Calculated properties

Compound & Symmetry & System & Functional & Remark & Result \\
\hline
β-PtI$_{2}$ & - & (001) surface plane, 6.7 Å thick film & HSE06@PBE & - & ionization potential 6.07 eV \\
AuAlC$_{2}$N$_{4}$ & No. 12 & neutral point defect Al$_{\mathrm{i}}$, supercell size: 24 atoms & DFT-LDA & doubtful & net spin moment of the cell 0.004 μB; largest spin moment on one atom 0.001 μB \\
ordered InSe$_{0.5}$S$_{0.5}$ & No. 164 & atomically thin sheet, 4-layer slab & GLLB-SC & - & calculated smallest direct gap 1.698 eV \\
TiTaCN & No. 160 & vanadium at the Ti position, sublattice concentration 1/13 & DFT (PBEsol) & - & substitution energy 1.39 eV \\
intermetallic Ag$_{6}$ZnIn & No. 123 & neutral point defect Zn$_{\mathrm{In}}$, 32-atom supercell, referenced to the pure elements & DFT (PBEsol) & doubtful: it includes the strain energy of another functional's geometry & defect formation energy 0.39 eV \\
MgMnO$_{2}$ (magnesium manganese oxide) & No. 12 & point defect Cr$_{\mathrm{Mn}}$, sublattice concentration 1/8 & r2SCAN meta-GGA & doubtful: the run may have ended in a false, metastable or unconverged electronic or spin state & substitution energy 1.26 eV \\
Co$_{3}$Ni$_{2}$Si$_{10}$ (cobalt nickel silicide) & No. 2 & - & DFT (PBE) & - & density of states within about 0.4 eV of the Fermi level 0.224 states/eV per atom \\
HfMoN$_{2}$ (hafnium molybdenum nitride) & No. 174 & point defect Zr$_{\mathrm{Hf}}$ (3-fold site), 16.7% Zr-doped & r2SCAN meta-GGA & doubtful & mean distance from the doped site to its 3 nearest neighbours 2.121 Å \\
intermetallic TaV$_{2}$W$_{3}$ & No. 65 & (010) surface plane, 6.7 Å thick film & DFT-LDA & - & density of states within about 0.2 eV of the Fermi level 1.023 states/eV per atom \\
BiSbSTe$_{2}$ & No. 160 & - & DFT-LDA & - & bulk modulus 48 GPa \\
CdMnSe$_{2}$ (cadmium manganese selenide) & No. 160 & - & DFT (PBE) & - & energy of formation -0.50 eV per atom \\
rock-salt KF & - & (001) surface plane, 5.4 Å thick film & PET-OMAD-S (machine-learned potential) & - & surface energy 0.19 J/m² \\
WSiC$_{2}$ & No. 160 & point defect Cr$_{\mathrm{W}}$, sublattice concentration 1/7 & DFT (PBE) & - & density of states within about 0.4 eV of the Fermi level 0.414 states/eV per atom; spin polarisation near the Fermi level 8.13 %; net spin moment of the cell 1.66 μB \\
intermetallic Li$_{7}$Pb$_{2}$ & No. 65 & point defect Cd$_{\mathrm{Pb}}$ (next to 13 Li and 1 Pb), sublattice concentration 1/8 & PET-MAD-S 1.6 (machine-learned potential) & - & substitution energy 0.83 eV \\
intermetallic IrCo$_{2}$Ni$_{3}$Al$_{6}$ & No. 139 & neutral point defect V$_{\mathrm{Al}}$ (14-fold site), 24-atom supercell, referenced to the pure elements & SevenNet-0 (machine-learned potential) & - & defect formation energy 2.29 eV \\
TiNbSi$_{4}$ (titanium niobium silicide) & No. 38 & (010) surface plane, 3.5 Å thick film & DFT (PBEsol) & - & work function 4.71 eV \\